DFT results

Within RPBE, Co occupying the Al sublattice at the Σ9 (221)[1-10] symmetric tilt boundary of CsCl-structured NiAl (1.35 solute atoms per nm²) (remark: not checked against measurements; a lower structure may exist) is found to have a most-stable-site segregation energy, bulk NiAl same-site reference, negative when bound of -0.28 eV.